First-principles data

Calculations on an In atom (bonded to 5 O; 3.24 Å from the defect) at interstitial H (charge +1; as a hydroxyl; nearest metals In at 2.7 Å, In at 2.8 Å, In at 3.1 Å, In at 3.2 Å and In at 3.2 Å) in amorphous In2O3 with LAK on r2SCAN geometries (remark: such values missed their lab check, which had only other elements; a learned potential made the glass; includes a lasting rearrangement of the glass) yield a quadrupole coupling C_Q of ¹¹⁵In of -162 MHz.
Calculations on Ru (P6_3/mmc) (fully relaxed (11-22)[11-2-3] shear deformation) with PBEsol yield a true shear stress (at 17.5% shear strain) of 24.9 GPa, a true shear stress (at 19.2% shear strain) of 24.2 GPa and a true shear stress (at 21% shear strain) of 22.2 GPa.
With PBEsol, we obtain for wz-AlN:B,Gd with 8.33% B and 8.33% Gd as percentages of all cation sites (no applied stress, one SQS realization with cell contents Al40B4Gd4N48, uniformly poled (one domain)) (remark: not checked against measurements) a piezoelectric constant e33 of 1.79 C/m², a piezoelectric constant e31 of -0.41 C/m², a piezoelectric constant e15 of -0.34 C/m² and a piezoelectric constant e31,f of a clamped film of -1.09 C/m².
Calculations on Co(CO)3(NO) on the Si-terminated (111) surface of CoSi2 precovered with 2.7 O/nm² (simulation cell of 1.12 nm² in the surface plane) with RPBE//rev-vdW-DF2 (remark: the same calculation in rev-vdW-DF2 missed its lab check on clean surfaces; the surface itself rearranges) yield an adsorption energy (negative if bound) of 0.24 eV and a change in adsorption energy from the clean surface (positive if weaker) of 0.03 eV.
Calculations on an O atom (neighbours Ga at 1.84 Å (which has 4 O), Ga at 1.91 Å (4 O), Ga at 1.96 Å (4 O)) in amorphous InGaZnO4 (cooled at 270 K/ps) (defect-free, quenched sample 3) with LAK ΔSCF on r2SCAN geometries (remark: not checked against measurements; a learned potential made the glass) yield a core-level O 1s binding-energy shift (relative to its element's mean in the defect-free film) of 1.18 eV.
With transition-state theory on rev-vdW-DF2//r2SCAN+rVV10, we obtain for the reaction RuO4 → RuO4* (between the inhibitors) at a full inhibitor layer of butanoic acid (bound by nPrCOOH → C4H7O2* + ½ H2; 6.1 per nm²) on Cu(111) (clean surface) (supercell area 1.48 nm², p_gas = 10 Pa) (remark: not checked against measurements; from a constrained structure, not a true saddle; the adsorbed precursor is ionized, so this holds only at about one per cell; the inhibitors move aside, over an unknown barrier; the top may be a constrained point on the way into the layer; with estimated vibrations) a log10 of the net rate per site in s⁻¹, ignoring competing reactions (150 °C) of -16.4, a log10 of the net rate per site in s⁻¹, ignoring competing reactions (250 °C) of -13.1 and a log10 of the net rate per site in s⁻¹, ignoring competing reactions (350 °C) of -10.9.
Calculations on an O atom (bonded to 3 In; 1.77 Å from the defect) at interstitial H (charge +1; as a hydroxyl; nearest metals Ga at 2.4 Å, In at 2.6 Å, In at 2.6 Å, In at 2.9 Å and In at 3.2 Å) in amorphous In-Ga mixed oxide with a molar In-to-Ga ratio of 1:1 with r2SCAN (remark: such values missed their lab check; a learned potential made the glass) yield a quadrupole coupling C_Q of ¹⁷O of 4.33 MHz and a field-gradient asymmetry η of 0.76.
Calculations on a substitutional C impurity at a lattice site 4.4 Å beneath the (111) surface of Ir (C does not stay on-site when relaxed) with r2SCAN+rVV10 on rescaled rev-vdW-DF2 geometries (remark: the same calculation in rev-vdW-DF2 missed its lab check on pure metals) yield a substitution energy (C taken from gaseous CH4 minus 2 H2, Ir returned to solid Ir) of 4.82 eV.
Calculations on a surface Mo atom (bonded to O and 10 Mo, and to F of the adsorbate; 1.2 Å below the adsorbate-free surface's top heavy atom; one of 2 alike) beside reacted SiF4 (split into F3Si (on O) and F (on Mo)) on O-covered Mo(110) (0.50 ML, threefold sites, 2×1) (coverage 0.89 × 10¹⁴ cm⁻²) with r2SCAN ΔSCF on r2SCAN+rVV10 geometries (remark: its lab check passed, but had no case like this; other products may be lower) yield a core-level Mo 3d5/2 binding energy (from the Fermi level, calibrated to one measured line) of 228.06 eV, a core-level Mo 3d5/2 binding-energy shift (relative to the substrate's own line) of 0.16 eV, an initial-state part of the Mo 3d5/2 shift (relative to the substrate's own line) of 0.33 eV and a final-state (screening) part of the Mo 3d5/2 shift (relative to the substrate's own line) of -0.17 eV.
Calculations on OH adsorbed on bare hexagonal La2O3(0001) (coverage 0.83 per nm², intact) with r2SCAN+rVV10 yield a deformation energy of the surface of 2.18 eV, a deformation energy of the adsorbate of 0.01 eV, an interaction energy of the deformed adsorbate and surface of -3.76 eV, a nonlocal dispersion term of the adsorption energy of -0.09 eV, a zero-point energy change on adsorption of 0.12 eV and a highest harmonic wavenumber of the adsorbate of 3821 cm-1.
With PBEsol on rescaled r2SCAN geometries, we obtain for interstitial H in RhAl (Pm-3m) (1 bar H2 atmosphere, in the absence of compound formation) (remark: not checked against measurements) a log10 of the solubility in H atoms per host atom (100 °C) of -18.7, a log10 of the solubility in H atoms per host atom (400 °C) of -11.6 and a log10 of the solubility in H atoms per host atom (800 °C) of -8.3.
Calculations on a Zn atom (bonded to 4 O; 2.80 Å from the defect) at interstitial H (charge -1; as a hydroxyl; nearest metals Ga at 2.4 Å, Zn at 2.7 Å, Ga at 2.8 Å, Zn at 2.8 Å and Zn at 3.0 Å) in a-InGaZnO (In:Ga:Zn = 3:1:1) with HSE06 on r2SCAN geometries (remark: such values missed their lab check; a learned potential made the glass; it may ionize in a larger cell; metals trap two of the electrons, and in HSE06 such forms are almost never as stable as charge +1; includes a lasting rearrangement of the glass) yield a quadrupole coupling C_Q of ⁶⁷Zn of -27.3 MHz.
With r2SCAN-D4/SMD//B3LYP-D4 with no outer waters, we obtain for the aqueous conversion of [Mn(C2H2N3)(H2O)5]⁺ (octahedral, sextet, ligand bound by 1 ring N) to [Mn(C2H3N3)(OH)(H2O)3]⁺ (trigonal bipyramidal, sextet, ligand bound by 1 ring N, protonated at ring N) (balanced by liquid water; ligand, in any protonation state: 1,2,4-triazole) (remark: not checked against measurements) a standard Gibbs energy change at 25 °C of 26.3 kJ/mol.
Calculations on a Cl atom (bonded to Mo; one of 2 alike) of intact adsorbed MoO2Cl2 on Si0.5Ge0.5(100) with Si–OH and Ge–H on every dimer, alternating sides along the dimer row (coverage 0.82 × 10¹⁴ cm⁻²) with PBEsol ΔSCF on r2SCAN+rVV10 geometries (remark: its lab check passed, but had no case like this; one random arrangement of the alloy; at best metastable, as a reacted form is lower; less sure, as electrons probably drifted into a level that the hole pulls down) yield a core-level Cl 2p3/2 binding energy (from the vacuum level of the adsorbate-free surface, calibrated to one measured line) of 204.01 eV.
Calculations on a single GeSe sheet adopting the SnS crystal structure (armchair-direction strain of +4%, laterally clamped, geometry optimization from a polar state) with PBEsol (remark: not checked against measurements) yield a lattice constant along the armchair axis of 4.233 Å, a lattice constant along the zigzag axis of 3.943 Å, a thickness between its outer atomic planes of 2.58 Å, a polar displacement of the metals along the armchair axis of 0.348 Å, an in-plane 2D polarization of 351 pC/m and an effective charge of a metal atom over its polar displacement of 5.3 e.
With PBEsol (partly with r2SCAN force constants) + T-matrix and Boltzmann transport, we obtain for interstitial Fe in β-Si3N4 (P63/m) (charge +1, 3 unpaired electrons, no free-carrier scattering, averaged over directions) (remark: the same calculation in r2SCAN missed its lab check on dopants that give free carriers; the defect's scattering is probably a little low; leaves out scattering by the defect's spin or reorientation; this method makes the pure crystal's conductivity far too high; a defect's relative effect may be much too large) a threshold defect concentration (lowering the lattice thermal conductivity at 300 K by 10%) of 1.4e+19 cm⁻³ and a threshold defect concentration (lowering the lattice thermal conductivity at 300 K by 50%) of 3.3e+20 cm⁻³.